First-principles data

organosilicate glass (SiCOH) with CH2 as a quarter of its bridges (modelled as Si32C16O48H32), one CO2 molecule, at one cell's bottleneck, in a ring of 9 Si, 1 C and 8 O atoms, centred 2.24 Å from the nearest atom of the undisturbed glass, closest contact O to H 2.08 Å, at the transition state; r2SCAN+rVV10 (remark: the glass is a bond-switching model; a lower path may be missing); harmonic wavenumber of the guest with the glass held still (highest mode) 2440 cm-1; harmonic wavenumber of the guest with the glass held still (2nd highest mode) 1370 cm-1; harmonic wavenumber of the guest with the glass held still (3rd highest mode) 630 cm-1; harmonic wavenumber of the guest with the glass held still (4th highest mode) 600 cm-1; harmonic wavenumber of the guest with the glass held still (5th highest mode) 300 cm-1; harmonic wavenumber of the guest with the glass held still (6th highest mode) 190 cm-1
Si(100)-(2×1), with one H on each dimer atom, etch step (*O)2(*SiH)SiH + H(g) → (*O)(*SiH)SiH2 + *O• (H• breaking the Si-O back bond, from the Si side; O inserted in two of its back bonds), 1.18 nm² cell; HSE06-D3(BJ)//r2SCAN+rVV10 (remark: not checked against measurements; other bonds change too); reaction energy (from the separated reactants to the product) -1.65 eV
oxygen-vacancy–hydrogen complex near the interface of an amorphous HfO2 film on amorphous InGaZn4O7, z = 5.4 Å into amorphous HfO2, with z = 0 at interface 1; r2SCAN (remark: one site in one model; the defect moves or rebonds away from this site; a lower structure may be missing; the passivant doesn't stay bonded at the defect; not checked against measurements); passivation reaction energy (negative if exothermic) exchanging atoms with H2 molecules (Fermi level at mid-gap of amorphous InGaZn4O7) -1.81 eV
oxygen vacancy in amorphous Ga–Zn–O (Ga:Zn = 1:5), number of atoms: 150, sample index: 6; HISS + transition-state theory with r2SCAN prefactors (remark: a learned potential made the glass; not checked against measurements; corrected for the glass's own relaxation); log10 of the defect's diffusivity in cm²/s (charge +2, at 100 °C) -19.9; log10 of the defect's diffusivity in cm²/s (charge +2, at 200 °C) -15.9; log10 of the defect's diffusivity in cm²/s (charge +2, at 300 °C) -13.3; log10 of the defect's diffusivity in cm²/s (charge +2, at 400 °C) -11.4
InGaZnO4 in P2/m, Si on Ga's site next to a vacancy of Zn, Ga and Zn ordered in rows, charge -1, atom: O with 2 Ga at 1.83 to 1.96 Å and 1 Zn at 1.91 Å, 2.1 Å from the defect; r2SCAN ΔSCF (remark: such values missed their lab check); core-level O 1s binding-energy shift (relative to the same site in the perfect crystal) -1.09 eV; core-level O 1s binding-energy shift (relative to the mean over O's sites in the perfect crystal) -1.01 eV; initial-state part of the O 1s shift (relative to the same site in the perfect crystal) -1.20 eV; final-state (screening) part of the O 1s shift (relative to the same site in the perfect crystal) 0.11 eV
a vacancy of Se in free-standing monolayer GeSe (puckered); rev-vdW-DF2 (remark: an unsure charge correction; such values missed their lab check); transition level above valence band (-1/-2) 1.13 eV; transition level below conduction band (-1/-2) 0.05 eV; transition level relative to the vacuum level (-1/-2) -3.58 eV
amorphous oxide with a metal composition of In:Ga:Zn = 1:3:2, O atom (bonded to 1 In and 2 Ga at 1.84 to 2.15 Å), defect-free quenched configuration #3; r2SCAN with semicore states (remark: such values missed their lab check; a learned potential made the glass); quadrupole coupling C_Q of ¹⁷O 5.20 MHz
MeOH adsorbed on amorphous SiO2 with 2.1 OSiMe3 and 2.1 OH per nm², coverage 0.69 per nm², intact; r2SCAN+rVV10 (remark: distant slab atoms move, so it may depend on the cell's size; one small patch, and a learned potential made the glass; the surface is metastable, as it has a lower form); net Bader charge on the adsorbate 0.02 e; vacuum level shift on adsorption -0.13 eV